Simulation summary

* m-HfO2, complex of Sr replacing Hf and Al replacing Hf: PBE0 metastable (2-/3-) defect level above the top of the valence band 2.35 eV